{"formula": "diamond cubic Si", "sg": "Fd-3m", "case": "Ge on Si's site next to interstitial O, charge 0, C1 but nearly Cs symmetry, atom: the defect's O, with 2 Si as neighbours", "xc": "DFT-r2SCAN", "ω_E (stiffest axis, all other atoms clamped) [cm⁻¹]": 1039, "second-highest vibrational wavenumber from the single-atom partial Hessian (all other atoms frozen) [cm⁻¹]": 167, "single-atom vibrational frequency in the softest direction with all other atoms frozen [cm⁻¹]": 124}
{"formula": "4H-SiC", "sg": "P6₃mc", "case": "B substituting for C complexed with the C self-interstitial, 4H polytype, charge -1, Cs symmetry, atom: the defect's B, with 1 C and 2 Si as neighbours", "xc": "DFT-r2SCAN", "ω_E (stiffest axis, all other atoms clamped) [cm⁻¹]": 1079, "second-highest vibrational wavenumber from the single-atom partial Hessian (all other atoms frozen) [cm⁻¹]": 829, "single-atom vibrational frequency in the softest direction with all other atoms frozen [cm⁻¹]": 437}
{"formula": "m-HfO₂", "case": "S substituting for O complexed with a H interstitial defect, charge +1, at a 3-fold site of O, C1 symmetry, atom: the defect's H, with 1 O and 1 Hf as neighbours", "xc": "DFT-r2SCAN", "ω_E (stiffest axis, all other atoms clamped) [cm⁻¹]": 3459, "second-highest vibrational wavenumber from the single-atom partial Hessian (all other atoms frozen) [cm⁻¹]": 867, "single-atom vibrational frequency in the softest direction with all other atoms frozen [cm⁻¹]": 756}